DFT results

Compound  Theory  Remark  Step-down rate per path via exchange with a step-edge atom at 25 °C [s⁻¹]  Step-down rate per path via exchange with a step-edge atom at 100 °C [s⁻¹]  Step-down rate per path via exchange with a step-edge atom at 250 °C [s⁻¹]  Step-down rate per path via exchange with a step-edge atom at 400 °C [s⁻¹]
single Zr adatom at a densely packed step edge of Ag(100)  transition-state theory on PBEsol with r2SCAN+rVV10's prefactor  the same calculation in r2SCAN+rVV10 missed its lab check on barriers; the adatom is metastable, as it's lower once it enters or rearranges the surface; functionals disagree on its spin; the prefactor is assumed, and may be tenfold off  1.4e+09  6.4e+09  3.7e+10  9.7e+10